Calculated properties

| formula | space group | system | theory | calculated band-gap energy [eV] | experiment |
|---|---|---|---|---|---|
| tetragonal Mg₃BeN₂O | P4/mmm, no. 123 | - | GW (G0W0 from HSE06) | 3.22 | - |
| Ca2ZrO4 | Pbam | - | HSE06 | 5.49 | - |
| monoclinic ZrMo₂O₈ | C2/c, no. 15 | -2% strain applied along the [100] axis | HSE06 | 4.37 | - |
| orthorhombic Pd₃Cu₂Ge | Cmmm, no. 65 | -2% strain applied along the [010] axis | HSE06 | 0.00 | - |
| cubic pyrochlore Ca₂Ta₂O₇ | - | -4.5% strain applied along the [111] axis | B3LYP+SOC | 3.92 | - |
| trigonal In₅GaN₆ | P3m1, no. 156 | - | HSE06 | 0.87 | - |
| C49 HfSi₂ | Cmcm, no. 63 | at a pressure of 4 GPa | vdW-DF3-opt1 | 0.00 | HfSi2 (Cmcm) at ambient pressure: band gap 0 eV (metallic, no gap) |
| tetragonal ordered Ba₀.₂₅Sr₀.₇₅HfO₃ | P4/mmm, no. 123 | - | PBEsol | 3.65 | - |